{"compound": "Ba7ZrTa16O48", "space_group": "P1", "method": "GGA-PBEsol", "theoretical density [g/cm^3]": 7.13, "energy relative to competing phases [meV per atom]": 59}
{"compound": "Sr2PdIn3", "space_group": "Cm", "method": "r²SCAN", "theoretical density [g/cm^3]": 6.26, "energy relative to competing phases [meV per atom]": 23, "E_coh [eV/atom]": 3.13, "total density of states (TDOS) at EF [per eV per atom]": 0.31}
{"compound": "MgInAlTe4", "space_group": "I-4", "method": "r2SCAN+rVV10", "theoretical density [g/cm^3]": 4.78, "energy relative to competing phases [meV per atom]": -3, "E_coh [eV/atom]": 3.24}
{"compound": "SbSeS5", "space_group": "P1", "method": "r2SCAN+rVV10", "theoretical density [g/cm^3]": 3.03, "energy relative to competing phases [meV per atom]": 106, "E_coh [eV/atom]": 2.99}
{"compound": "BaPt2SnBi", "space_group": "P2_1/m", "method": "r2SCAN+rVV10", "theoretical density [g/cm^3]": 11.41, "energy relative to competing phases [meV per atom]": -11, "E_coh [eV/atom]": 4.89, "total density of states (TDOS) at EF [per eV per atom]": 0.44}
{"compound": "CaPt3Si2", "space_group": "C2/m", "method": "r²SCAN", "theoretical density [g/cm^3]": 10.85, "energy relative to competing phases [meV per atom]": 36, "E_coh [eV/atom]": 5.70, "total density of states (TDOS) at EF [per eV per atom]": 0.28}
{"compound": "Ba16Zr3Ti12WO48", "space_group": "R3m", "method": "r²SCAN", "theoretical density [g/cm^3]": 6.22, "energy relative to competing phases [meV per atom]": 9, "E_coh [eV/atom]": 6.52}
{"compound": "Ba4Cu40P16N", "space_group": "P1", "system": "no spin", "method": "r²SCAN", "theoretical density [g/cm^3]": 6.92, "E_coh [eV/atom]": 3.90, "total density of states (TDOS) at EF [per eV per atom]": 0.25}